Calculations on an In atom (with a share of the trapped electrons; neighbours O at 2.09, 2.18, 2.23 and 2.28 Å; nearest metal Zn at 2.81 Å; 1.86 Å from the defect) at an O vacancy (charge 0; the missing O was bonded to 2 In and 1 Zn; nearest metals Zn at 1.6 Å, In at 1.9 Å, In at 1.9 Å, Ga at 3.3 Å and Zn at 3.6 Å) in amorphous InGaZnO4 (cooled at 3 K/ps) with r²SCAN ΔSCF (remark: not checked against measurements; a learned potential made the glass) yield a ΔBE(In 3d) relative to the In mean in the defect-free film of -0.06 eV. Calculations on interstitial H (H_i) in bixbyite In2O3 [Ia-3] (charge +1, atom: In with 6 O at 2.08 to 2.68 Å, 3.7 Å from the defect) with HSE06 ΔSCF on r²SCAN geometries (remark: such values missed their lab check, which had only other elements) yield an In 3d XPS chemical shift vs. the equivalent site in the defect-free crystal of 0.66 eV and an In 3d core-level binding energy shift relative to the average over In sites in the perfect crystal of 0.67 eV. With HSE06 ΔSCF on r²SCAN geometries, we obtain for an In atom (neighbours O at 2.05, 2.05, 2.06 and 2.16 Å; nearest metal Zn at 3.24 Å; 3.5 Å from the defect) at an O vacancy (charge +2; the missing O was bonded to 2 In, 1 Ga and 1 Zn; nearest metals Zn at 2.0 Å, In at 2.2 Å, Ga at 2.3 Å, In at 2.6 Å and Zn at 3.1 Å) in amorphous multicomponent oxide with In, Ga and Zn cations in a mole ratio of 4:2:3 (remark: not checked against measurements; a learned potential made the glass; without the cell's charged background, about 0.2 eV higher per unit of positive charge) a ΔBE(In 3d) relative to the In mean in the defect-free film of 0.78 eV. With r²SCAN ΔSCF, we obtain for an In atom (with a share of the trapped electrons; neighbours O at 2.14, 2.18, 2.39 and 2.49 Å; nearest metal In at 3.20 Å; 1.79 Å from the defect) at an O vacancy (charge 0; the missing O was bonded to 3 In; nearest metals In at 1.8 Å, In at 1.8 Å, In at 3.0 Å, In at 3.2 Å and In at 3.5 Å) in amorphous multicomponent oxide with In, Ga and Zn cations in a mole ratio of 10:1:1 (remark: not checked against measurements; a learned potential made the glass) a ΔBE(In 3d) relative to the In mean in the defect-free film of -0.38 eV.